compound & symmetry & case & functional & remark & result \\
\hline
F⁻-mediated splitting of Si(OH)$_{3}$-OSi(OH)$_{3}$ (SiO$_{2}$ model cluster) at its Si–O bond under aqueous conditions & - & no further explicit waters, etchant at 1 mol/L, associative path & PBE0-D3(BJ)/SMD//B3LYP-D4 & this method missed its lab check; the change with temperature is unreliable; with so few waters the separated reactants lie too high, so the etchant seems too reactive & log10 of the Eyring rate constant per bond (s⁻¹) at 80 °C and 1 M etchant 5.8 \\
adsorbed SiN(CH$_{3}$)$_{2}$ on the Si-terminated (011) facet of PtSi (axes chosen so that b < a < c) & - & - & r2SCAN+rVV10//rev-vdW-DF2 & the same calculation in rev-vdW-DF2 missed its lab check & formation energy referenced to gas-phase CH$_{4}$, NH$_{3}$, SiH$_{4}$ and H$_{2}$ 0.76 eV \\
monoclinic zirconium dioxide & #14 & carbon-for-oxygen substitution neighboring a carbon-for-oxygen substitution, charge -2, on the O site with 4 Zr at 2.15 to 2.27 Å and the O site with 3 Zr at 2.05 to 2.16 Å & r²SCAN & such values missed their lab check, which had only other elements & initial-state ΔE$_{B}$(Zr 3d), defective minus perfect crystal, for a single atom 2.0 Å from the defect centre (lower signed value of 2 site types there) -1.65 eV; initial-state ΔE$_{B}$(Zr 3d) w.r.t. perfect crystal (one atom at r = 2.0 Å from defect center, higher-valued of 2 site types at this r) -1.35 eV; Zr 3d binding energy shift relative to defect-free bulk in the initial-state approximation (single atom 2.4 Å from the defect centre) -0.60 eV; Zr 3d binding energy shift relative to defect-free bulk in the initial-state approximation (single atom 2.9 Å from the defect centre) -0.80 eV; Zr 3d binding energy shift relative to defect-free bulk in the initial-state approximation (single atom 3.0 Å from the defect centre) -0.45 eV \\
low quartz (silicon dioxide) & - & gallium interstitial migration, path: the lowest for long-range travel along one line, charge +1 & r²SCAN & not checked against measurements & minimum eigenvalue of ΔP$_{ij}$ = P$_{ij}$(saddle) − ⟨P$_{ij}$(ground state)⟩, averaged over orientations, P being the elastic dipole tensor (positive for expansion) -4.3 eV; middle eigenvalue of ΔP = P$_{saddle}$ − ⟨P$_{ground}$ state⟩, with ⟨ ⟩ the average over orientations (positive for lattice expansion) 0.8 eV; max. principal value of the migration dipole tensor, transition state minus orientational average of the ground state (> 0 for expansion) 3.7 eV \\
β-ZrF$_{4}$(-111) surface & - & reaction ZrCl2* + F* + HCl(g) → ZrCl3* + HF(g) at a top Zr atom (originally bonded to 6 F), 1.80 nm² cell & rev-vdW-DF2//r2SCAN+rVV10 & not checked against measurements; a state may be metastable & energy change on ligand uptake 0.47 eV \\
AlN (aluminum nitride) & - & potassium-for-aluminum substitution, charge -2 & PBEsol (partly with r2SCAN force constants) + T-matrix & not checked against measurements; the defect's scattering is probably a little low; a weak resonance can come from the cell's size & resonance frequency for phonon scattering 3.6 THz \\
Si$_{3}$H$_{8}$ adsorbed on C54-TiSi$_{2}$(111) with Si termination & - & - & detailed balance with unit sticking on rev-vdW-DF2 & this method missed its lab check on binding energies; some starts fell apart, so it may be short-lived & log10(k$_{d}$/s⁻¹) for desorption at 200 °C 9.7; log10(k$_{d}$/s⁻¹) for desorption at 300 °C 11.1; log10(k$_{d}$/s⁻¹) for desorption at 400 °C 12.1 \\
Ce-substituted Pca2₁ Hf$_{0.5}$Zr$_{0.5}$O$_{2}$, 18.8% of cation sites & - & stress-free, one quasi-random Hf13Zr13Ce6O64 cell, single domain, axis 1 the long one and 3 along the polarization as counted from fluorite & HSE & not checked against measurements & elastic tensor component C$_{44}$ 83 GPa; elastic tensor component C$_{55}$ 68 GPa; elastic tensor component C$_{66}$ 103 GPa \\
nitrogen substituting for oxygen in amorphous indium gallium zinc oxide (In:Ga:Zn = 5:1:6) & - & mean over sites & HSE & a learned potential made the glass; not checked against measurements, and a related check on crystals missed & (−/+) charge transition level above the VBM 1.66 eV \\
B1-phase AlN with Be occupying 4.17% and Hf occupying 4.17% of cation sites & - & stress-free, one quasi-random Al44Be2Hf2N48 cell & r²SCAN & not checked against measurements & a-axis lattice constant 4.069 Å \\
gas-phase dissociative electron attachment e⁻ + MoCl5(SMe) → MoCl4(SMe) + Cl⁻ & - & - & B2GP-PLYP-D3(BJ)//ωB97X-D3(BJ) & not checked against measurements & thermochemical threshold at 0 K -2.46 eV \\
fully H-covered Si(111) surface (one terminal H per first-layer Si) & - & band of the Si-H stretch of SiH bonded to three Si (the lower in wavenumber of 2 such; one mode per cell) at the reacting site after the step Si-H* + SiMe3(NMe2) → Si-SiMe3* + HNMe2, 1.2 nm² cell & r2SCAN+rVV10 & not checked against measurements; this method's intensities are noisy on Si and Ge, and weak ones by twofold or more; the product may have lower forms & I$_{IR}$ per cell (E ⊥ surface) 14 km/mol \\
MoHCp adsorbed on Mo/N-terminated β-Mo2N(001) & - & - & rev-vdW-DF2 & this method missed its lab check & formation energy referenced to solid Mo and gas-phase CH$_{4}$ and H$_{2}$ 4.29 eV \\
amorphous Ga2O3 & - & O atom (bonded to 3 Ga; 3.88 Å from the defect) at interstitial H (charge -1; as H on metal; nearest metals Ga at 1.6 Å, Ga at 2.2 Å, Ga at 2.5 Å, Ga at 2.6 Å and Ga at 3.2 Å) & r²SCAN & such values missed their lab check; a learned potential made the glass; usually not the lowest form at this charge; includes a lasting rearrangement of the glass & ¹⁷O QCC (C_Q) 6.29 MHz; quadrupole asymmetry parameter η 0.08 \\
SiHF$_{3}$(ads) → SiF$_{3}$(ads) + H(ads) on the Ir(111) surface & - & - & harmonic transition-state theory on RPBE//rev-vdW-DF2 & the path may rise further; it probably has a faster way to split; only an estimate, as no saddle converged & log₁₀(k_−1/s⁻¹), reverse step, per site with θ = 1 for each reacting adsorbate, T = 300 °C 2.2; reactive sticking coefficient at 300 °C (log10) -4.4 \\
otherwise H-passivated Si(001)-2×1 surface & - & reaction SiH3* + H* → SiH2* + H2(g) (elimination from an adsorbed fragment; the group's H leaves with the other site's H) at the two atoms of one dimer (Ge-SiH3 and Ge-H), 2.36 nm² cell & rev-vdW-DF2//r2SCAN+rVV10 & not checked against measurements; a structure isn't fully relaxed; its electronic state is in doubt; the path's product lies well above the lowest & pre-desorption reaction energy (to adsorbed products) 2.22 eV; product desorption energy 0.04 eV \\
amorphous Al$_{2}$O$_{3}$ with 7.2 OH/nm² & - & reaction C3H9OSi* + H* → C3H10OSi at a full inhibitor layer of chlorotrimethylsilane (bound by SiMe3Cl + H* → SiC3H9* + HCl; 2.7 per nm²), 1.11 nm² cell & transition-state theory on rev-vdW-DF2//r2SCAN+rVV10 & r2SCAN+rVV10 missed its lab check on layers' densities and losses; one patch of a glass that a learned potential made; the slab has a lower form & log₁₀ of the net reaction rate per surface site (s⁻¹) at 150 °C, side reactions ignored 6.9; log₁₀ of the net reaction rate per surface site (s⁻¹) at 250 °C, side reactions ignored 9.1; log₁₀ of the net reaction rate per surface site (s⁻¹) at 350 °C, side reactions ignored 10.4; log₁₀ of the net reaction rate per surface site (s⁻¹) at 450 °C, side reactions ignored 11.0 \\
the reaction AlCl2* → AlCl* + Cl* on Rh(111) & - & - & rev-vdW-DF2 & - & Al-Cl bond length in the transition state (breaking bond) 2.38 Å; absolute value of the transition-state imaginary frequency, frozen slab 50 1/cm; q$_{ads}$(TS), net Bader charge 0.66 e; ZPE difference between transition state and initial state -0.01 eV \\
the gas-phase dissociation SiH3Et → SiH2Et + H & - & - & B2GP-PLYP-D3(BJ)//ωB97X-D3(BJ) & not checked against measurements & 0 K bond dissociation energy 3.84 eV \\
Si dangling bond with two C back-bonds and one N back-bond near the nitridated SiO$_{2}$/4H-SiC(11$\bar{2}$0) interface & - & 0.6 Å into the 4H-SiC from interface 1, total charge +1, reaction: among the atoms of Si-H, a step that forms C-H & r²SCAN & one path at one site in one model; a more direct path may be much lower; the end is hardly a minimum; the end differs between HSE06 and r2SCAN; only H's modes are counted, with one too many at the saddle; the same calculation in HSE06 missed its lab check & zero-point vibrational energy (ZPVE) correction to the forward barrier height, with H 0.027 eV; ZPE(TS) − ZPE(initial state), D isotope 0.019 eV; zero-point energy correction to the reverse barrier for hydrogen -0.010 eV; zero-point contribution to the barrier of the back reaction with deuterium -0.007 eV; change in reaction energy due to zero-point energy, for hydrogen 0.036 eV; change in reaction energy due to zero-point energy, deuterated 0.026 eV \\
H2O adsorbed on Cu(100), with half a layer of Cl in fourfold hollows (c(2×2)) & - & coverage 0.99 per nm², intact & r2SCAN+rVV10 & - & adsorption-induced deformation energy of the surface 0.00 eV; E(adsorbate in adsorbed geometry) − E(relaxed free adsorbate) 0.00 eV; interaction energy of adsorbate and substrate frozen in their adsorbed geometries -0.17 eV; non-local van der Waals contribution to the adsorption energy -0.08 eV; ΔZPE of adsorption 0.03 eV; highest adsorbate harmonic frequency 3885 1/cm \\
H_i defect in amorphous In-Ga oxide, cation ratio In:Ga = 2:1 & - & charge +1, as a hydroxyl whose O is bonded to In at 2.13 Å, In at 2.16 Å, with the next O 1.84 Å from H & r²SCAN & a learned potential made the glass; this method's wavenumbers just missed their lab check & harmonic wavenumber of the O–H stretching mode 3322 1/cm; length of the O–H bond 0.985 Å; Bader charge of the hydrogen atom 0.59 e \\
gas-phase reaction MoO2Br2 + Si(OH)(OSiH3)3 → MoO2(OH)Br + SiBr(OSiH3)3 & - & second reactant: a molecular model of a lone silanol; surface modeled: silica & PBE0-D3(BJ)//ωB97X-D3(BJ) & not checked against measurements & 298 K reaction enthalpy 43.5 kJ mol⁻¹ \\
SnO2 (P42/mnm) with Nb on 2.08% of the Sn sites (5.7×10²⁰ cm⁻³) & - & periodic array of neutral dopants, at the undoped r2SCAN lattice, no spin-orbit coupling & LAK on r2SCAN geometries & the same calculation in HSE06 missed its lab check; dopant states pin the Fermi level, so the carrier count is an estimate & c-axis optical effective mass of the undoped host at the same electron density in the rigid-band approximation 0.292 m_e; free-carrier optical mass for light polarized perpendicular to c (rigid-band host, equal electron concentration) 0.355 m_e \\